PBEsol gives bcc Ta(110) surface (13.9 Å thick film) a DOS within ~0.2 eV of EF of 1.276 states/eV per atom.
r2SCAN+D3(BJ) predicts that a 2D sheet of 2H-LaBr₂ (2-layer stack) has a DOS within ~0.2 eV of EF of 1.454 states/eV per atom.
PBE predicts that PtNiGe(100) surface in Pmmn, orthorhombic (7.0 Å thick film) has a DOS within ~0.2 eV of EF of 0.703 states/eV per atom.
PBE+rVV10L gives cubic ZrN(001) surface (20.5 Å thick film) a DOS within ~0.2 eV of EF of 0.348 states/eV per atom.
PBE gives epsilon-Ag₃Sn(100) surface (4.8 Å thick film) a DOS within ~0.2 eV of EF of 0.469 states/eV per atom.
LDA gives PbSi₂Ge₃ in I4̄m2, tetragonal (remark: doubtful) a DOS within ~0.2 eV of EF of 0.087 states/eV per atom.
PBE gives rocksalt ZrC(001) surface (11.7 Å thick film) a DOS within ~0.2 eV of EF of 0.171 states/eV per atom.
PBE predicts that FePd(112̄0) surface in R3̄m, rhombohedral (8.2 Å thick film) has a DOS within ~0.2 eV of EF of 0.891 states/eV per atom, a spin polarization around the Fermi energy of -65.32 % and a largest on-site spin moment of 3.063 μB.